Calculated properties

Compound, System, Theory, Remark, "Ga 1s binding energy shift in the initial-state approximation, relative to the Ga mean in the pristine film [eV]", Initial-state Ga 1s core-level binding energy shift relative to the same atom in the defect-free structure [eV]
low-density a-InGaZnO4 model with ρ = 5.24 g·cm⁻³, "Ga atom (bonded to 4 O; 3.91 Å from the defect) at an O vacancy (charge +2; the missing O was bonded to 1 Ga and 2 Zn; nearest metals Zn at 2.1 Å, Zn at 3.1 Å, Zn at 3.3 Å, Zn at 3.4 Å and In at 3.4 Å)", r²SCAN, "not checked against measurements; a learned potential made the glass; includes a lasting rearrangement of the glass; without the cell's charged background, about 0.2 eV higher per unit of positive charge; with the core hole its sign may differ", -0.13, 0.04